Simulation summary

Task: estimate the rev-vdW-DF2 result for the band of the Si-Si stretch of SiH bonded to two Cl and Si (mixed with the symmetric Si-Cl stretch of Cl bonded to Si; motion of the slab's own bonds; one mode per cell) at the reacting site after the step SiH2Cl2(g) → SiHCl2* + H* (at an adatom and the nearest rest atom (bare Si and bare Si)) on clean Si(111) surface in its 2×2 reconstruction with adatoms (computational cell 1.5 nm² in area) (remark: not checked against measurements; the product may have lower forms; less sure, as it couples to atoms that were held).
Answer: IR intensity per cell from the dynamic dipole normal to the surface 16 km/mol

Q: What does rev-vdW-DF2 give for the band of the Si-O stretch of OH bonded to Si (mixed with the bend of OH bonded to Si; motion of the slab's own bonds; the 2nd highest in wavenumber of 3 such; one mode per cell) at the reacting site after the step O-H* + SiMe3Cl → O-SiMe3* + HCl on a-SiO2 terminated by OH at an areal density of 4.1 nm⁻² (computational cell 1.5 nm² in area) (remark: not checked against measurements; one small patch, and a learned potential made the glass; the product may have lower forms)?
A: The IR intensity per cell from the dynamic dipole normal to the surface is 110 km/mol.

Q: What does GGA-PBEsol give for the band of the Mo-N stretch of N bonded to Mo and Si (mixed with the twist of NH2 bonded to two Si; Si-N stretch of N bonded to Mo and Si; one mode per cell) at the reacting site after the step N-H* + MoCl5 → N-MoCl4* + HCl on β-phase Si3N4 (0001) surface with areal densities of 6.0 NH2/nm² and 6.0 NH/nm² (computational cell 1.5 nm² in area) (remark: not checked against measurements; other bonds also changed, which the equation doesn't show; the product may have lower forms)?
A: The IR intensity per cell from the dynamic dipole normal to the surface is 140 km/mol.

Task: estimate the r2SCAN+rVV10 result for the band of the antisymmetric deformation of CH3 bonded to Ga (2 modes per cell) at the reacting site after the step O-GaMe2* + H2O → O-GaMe(OH)* + CH4 (earlier: GaMe3 binds at O-H and loses Me as CH4) on amorphous InGaZnO4 with 6.9 OH per nm² (1.2 nm² cell) (remark: not checked against measurements; one small patch, and a learned potential made the glass; the product may have lower forms).
Answer: IR intensity per cell from the dynamic dipole normal to the surface 0.2 km/mol

Q: What does rev-vdW-DF2 give for the band of the C-O stretch of CO bonded to W (mixed with the C-O stretch of CO bonded to Ru; the lower in wavenumber of 2 such; one mode per cell) at the reacting site after the step W(CO)5* → W(CO)4* + CO* (earlier: W(CO)6 dissociates at its bond to CO) on bare ruthenium (0001) substrate (computational cell 1.0 nm² in area) (remark: not checked against measurements; the product may have lower forms)?
A: The IR intensity per cell from the dynamic dipole normal to the surface is 53 km/mol.

Q: What does GGA-PBEsol give for the band of the bend of OH bonded to two Al (the 5th highest in wavenumber of 7 such; 2 modes per cell) at the reacting site before the step O-H* + (O)2MoF4* → (O)3MoF3* + HF (earlier: MoF6 binds at O-H and loses F as HF, then the grafted group loses F as HF to another O-H) on hydroxylated α-Al2O3(0001), with 15.3 bridging OH per nm² (1.4 nm² cell) (remark: not checked against measurements; less sure, as it couples to atoms that were held; rough, from few k-points)?
A: The total in-plane IR intensity per cell (both components added) is 520 km/mol.

Task: estimate the r2SCAN+rVV10 result for the band of the rock of CH3 bonded to Al (the lower in wavenumber of 2 such; one mode per cell) at the reacting site after the step AlMe3 → AlMe2* + Me* on bare molybdenum (110) substrate (computational cell 1.1 nm² in area) (remark: not checked against measurements; the product may have lower forms).
Answer: IR intensity per cell from the dynamic dipole normal to the surface 0.0 km/mol